AM05 gives antiperovskite Ni₃GaN a density of states within about 0.2 eV of the Fermi energy of 0.390 states/eV per atom.

WC gives CdHgSTe [P4/mmm] (on the lattice of GeHgSTe) a density of states within about 0.2 eV of the Fermi energy of 0.260 states/eV per atom.

r2SCAN gives ζ′-Au₅Sn (-1.5% biaxial strain in the (0001) plane) a density of states within about 0.2 eV of the Fermi energy of 0.239 states/eV per atom.

r2SCAN predicts that TiVMoN3 [P3m1] has a density of states within about 0.2 eV of the Fermi energy of 0.500 states/eV per atom.

r2SCAN gives CuAuO2 [R-3m] a density of states within about 0.2 eV of the Fermi energy of 0.461 states/eV per atom and an avg. Fermi velocity vF of 3.457 10⁵ m/s.

PBEsol gives L12 AlFe₃ [Pm3̄m] a density of states within about 0.2 eV of the Fermi energy of 0.614 states/eV per atom, an avg. Fermi velocity vF of 2.818 10⁵ m/s, a degree of spin polarisation around EF of -13.09 % and a maximum local spin moment of 2.276 Bohr magnetons. Experiment gives AlFe3 (bcc, CsCl superlattice) an ordered moment of 2.14 μB (for Fe, Fe II site).

PBEsol gives NbW₃ [P2/m] a density of states within about 0.2 eV of the Fermi energy of 0.380 states/eV per atom and an avg. Fermi velocity vF of 7.604 10⁵ m/s.

PBE gives SrRh2P2 [I4/mmm] a density of states within about 0.2 eV of the Fermi energy of 0.650 states/eV per atom, a Drude plasma energy ħω_p averaged over directions of 4.209 eV, an ωp (basal plane) of 4.293 eV, a c-axis Drude plasma frequency of 4.036 eV, a directionally averaged resistivity–mean free path product of 13.81 10⁻¹⁶ Ω m² and an in-plane ρλ product of 12.79 10⁻¹⁶ Ω m².

revTPSS gives rutile vanadium dioxide [P4₂/mnm] (-2.4% biaxial strain in the (001) plane) a density of states within about 0.2 eV of the Fermi energy of 0.506 states/eV per atom, a degree of spin polarisation around EF of 99.98 % and a maximum local spin moment of 1.062 Bohr magnetons.

PBE gives CoAuAl₃ [P3m1] (+2% uniaxial strain along [0001], other dimensions held) a density of states within about 0.2 eV of the Fermi energy of 0.230 states/eV per atom.

PBE predicts that a freestanding sheet of CoFePBr has a density of states within about 0.2 eV of the Fermi energy of 0.645 states/eV per atom.

PBEsol predicts that GeSiCSn [R3m] has a density of states within about 0.2 eV of the Fermi energy of 0.048 states/eV per atom.

PBE predicts that Nb2CoCuSn2 [P3m1] (+4.5% uniaxial strain along [1-100]) has a density of states within about 0.2 eV of the Fermi energy of 0.877 states/eV per atom, a strain energy of 11.82 meV/atom and a uniaxial stress (tension positive) of 1.708 GPa.

PBEsol predicts that Ta2N [P-3m1] (-2.4% uniaxial strain along [0001]) has a density of states within about 0.2 eV of the Fermi energy of 0.357 states/eV per atom, an avg. Fermi velocity vF of 6.793 10⁵ m/s, a strain energy of 6.961 meV/atom and a uniaxial stress (tension positive) of -7.396 GPa.

AM05 gives cubic perovskite BaNbO₃ [Pm3̄m] a density of states within about 0.2 eV of the Fermi energy of 0.243 states/eV per atom.

PBE predicts that Ga₂B₃N₄As [R3m] has a density of states within about 0.2 eV of the Fermi energy of 0.129 states/eV per atom.

SCAN predicts that anti-CdI2-type dititanium oxide [P3̄m1] (-4.5% biaxial strain in the (0001) plane, other dimensions held) has a density of states within about 0.2 eV of the Fermi energy of 0.316 states/eV per atom.

PBEsol predicts that AgIn [P4/mmm] (-0.5% biaxial strain in the (100) plane) has a density of states within about 0.2 eV of the Fermi energy of 0.332 states/eV per atom, an avg. Fermi velocity vF of 11.93 10⁵ m/s, a strain energy of 0.198 meV/atom and an avg. in-plane stress (+ = tension) of -0.071 GPa.

WC predicts that a freestanding sheet of VMoS₂Se₂ has a density of states within about 0.2 eV of the Fermi energy of 0.474 states/eV per atom.

SCAN gives In₃AlN₂P₂ [Cmm2] (remark: doubtful) a density of states within about 0.2 eV of the Fermi energy of 0.040 states/eV per atom.

rev-vdW-DF2 gives Ga4SeTe5 [Cm] (on the lattice of Sb4SeTe5) a density of states within about 0.2 eV of the Fermi energy of 0.412 states/eV per atom.

PBE predicts that Sc2CO [R-3m] (remark: doubtful) has a density of states within about 0.2 eV of the Fermi energy of 0.069 states/eV per atom.

PBEsol predicts that CoFe [Cmmm] has a density of states within about 0.2 eV of the Fermi energy of 0.854 states/eV per atom, an avg. Fermi velocity vF of 3.700 10⁵ m/s, a degree of spin polarisation around EF of -63.51 %, a maximum local spin moment of 2.603 Bohr magnetons and a relative energy E_rel (reference: P2/c structure) of -12.63 meV/atom. In the lab, CoFe (Pm-3m) shows an ordered moment of 2.8 μB (for Fe, ordered alloy, approximate, neutron diffraction and magnetization).

r2SCAN gives LuCd [Pm3̄m] (on the lattice of SmCd) a density of states within about 0.2 eV of the Fermi energy of 0.684 states/eV per atom and an avg. Fermi velocity vF of 6.231 10⁵ m/s.

LDA predicts that NiAl₂ [P3̄m1] has a density of states within about 0.2 eV of the Fermi energy of 0.369 states/eV per atom and an avg. Fermi velocity vF of 6.450 10⁵ m/s.

LDA (VWN) predicts that IrPt₃Ge₂Si₂ [Pm] (+3% biaxial strain in the (001) plane) has a density of states within about 0.2 eV of the Fermi energy of 0.291 states/eV per atom.

WC predicts that ZnGa₂ [Fm3̄m] has a density of states within about 0.2 eV of the Fermi energy of 0.333 states/eV per atom and an avg. Fermi velocity vF of 13.24 10⁵ m/s.

PW91 predicts that B2 WMo [Pm-3m] has a density of states within about 0.2 eV of the Fermi energy of 0.525 states/eV per atom.

rev-vdW-DF2 gives Mo₆IrAu [Pm3̄] (+1% biaxial strain in the (110) plane) a density of states within about 0.2 eV of the Fermi energy of 1.072 states/eV per atom.

LDA gives CePtIn [P6̄2m] (+0.5% biaxial strain in the (0001) plane) a density of states within about 0.2 eV of the Fermi energy of 1.560 states/eV per atom, a strain energy of 0.439 meV/atom and an avg. in-plane stress (+ = tension) of 0.497 GPa.

LDA predicts that In2Al5 [C2/m] (+0.5% biaxial strain in the (100) plane) has a density of states within about 0.2 eV of the Fermi energy of 0.390 states/eV per atom, a strain energy of 0.110 meV/atom and an avg. in-plane stress (+ = tension) of 0.370 GPa.

PBEsol gives YV₂CoH₆ [Amm2] a density of states within about 0.2 eV of the Fermi energy of 0.382 states/eV per atom, a degree of spin polarisation around EF of -12.13 % and a maximum local spin moment of 0.968 Bohr magnetons.